First-principles data

DD-RSH-CAM with spin-orbit coupling predicts that CaNb₂O₄ (space group Pbcn, orthorhombic) has a calculated DD-RSH-CAM E_g(min. direct) − E_g(fundamental) of 0.16 eV.
DFT-r2SCAN gives BiMgTaO₆ (space group P4̄2₁m, tetragonal) a K_0 of 161 GPa.
DFT-HSE06 predicts that Gd₃Bi₂O₈ (space group Cm, monoclinic) has a calculated band gap of 0.69 eV.
DFT-r2SCAN predicts that MnPdSb4 (space group P2/m) has a modulus of elasticity in shear of 30 GPa and an E of 78 GPa.